Calculated properties

Compound & Symmetry & Case & Method & Remark & Result & experiment \\
\hline
ScZrMoO6 & P42nm & (110) surface, top layer O, then 2 O & r²SCAN+U & - & E − E_VBM of occupied surface states 0.51 eV; mean of the two principal surface stresses (tension positive) 1.0 N/m & - \\
Ag2ZnF5 & Cc & (100) surface, top layer a half layer of F, then Ag, from the bulk band edges & r2SCAN & - & ionization energy 7.48 eV & - \\
ferruccite (NaBF4) & Cmcm & (010) surface, ending in 2 F over NaB, from the bulk band edges & HSE06 & - & electron affinity 0.57 eV & - \\
SnGeS3 & P21/c & S on Ge's site & HSE06 & - & transition level (+2/0) above Ev 0.64 eV; transition level (+2/0) below Ec 1.52 eV; transition level (0/−2) above Ev 0.84 eV; transition level (0/−2) below Ec 1.32 eV & - \\
K4B10O15(OH)4 & C2/c & B_i center & r²SCAN with HSE06 band edges & further charges may be stable & no. of unpaired e⁻ (charge +3) 0.00; no. of unpaired e⁻ (charge +2) 1; no. of unpaired e⁻ (charge +1) 0.00; no. of unpaired e⁻ (charge 0) 1; no. of unpaired e⁻ (charge -1) 0.00; no. of unpaired e⁻ (charge -3) 0.00 & - \\
chalcopyrite Ga2SbAs & - & Vac_Ga⁰ center, Ga-rich limit & r²SCAN+rVV10 & - & defect formation energy without geometry optimisation 3.24 eV & - \\
BaZn3Sn4O12 & Im-3 & Cr_Sn center & r²SCAN with HSE06 band edges & - & zero-phonon line for electron capture in charge state +1 1.54 eV; dFC (electron capture, initial charge state +1) 0.68 eV; mean phonon energy ħω for electron capture at q = +1 71 meV; lower bound on the Huang–Rhys factor S for electron capture in charge state +1 9.5; classical electron capture barrier ΔEb (initial charge +1) 0.28 eV; PL band maximum ħω_max for radiative capture of a CBM electron in charge state +1 0.86 eV & - \\
CuInSeS & Cc & Sn on In's site, in the growth that favours it most & r²SCAN with HSE06 band edges & further charges may be stable & defect formation energy with EF halfway between the VBM and CBM 0.27 eV & - \\
CeN & Fm-3m & (110) surface, ending in half a plane of CeN over CeN & r2SCAN & - & sphere-integrated magnetisation of the outermost cerium atoms 0.82 Bohr magnetons & - \\
In7GaP8 & F-43m & Vac_Ga center, Δμ at the growth limit of lowest defect ΔHf & r²SCAN+rVV10 with HSE06 band edges & further charges may be stable & defect formation energy with EF halfway between the VBM and CBM 2.30 eV & - \\
LaY7O12 & C2/c & Vac_Y center, reduced coordinates (0, 0.72, 0.25), position 4e & r²SCAN with HSE06 band edges & further charges may be stable & triple acceptor level (−2/−3) above Ev 1.82 eV; triple acceptor level (−2/−3) below Ec 3.75 eV & - \\
BiF3 & P-3c1 & - & r2SCAN & - & E_above_hull 11 meV atom⁻¹; crystal binding energy relative to isolated atoms 3.83 eV/atom; mass per unit volume 8.60 g/cm³; SOC-corrected formation energy -2.443 eV/atom & BiF3 (cubic, Fm-3m): density = 8.3 g/cm³ (298 K), formation enthalpy = -910.4 kJ/mol (298 K); BiF3 (phase not stated): cohesive energy = 3.47 eV per atom (heats of formation) \\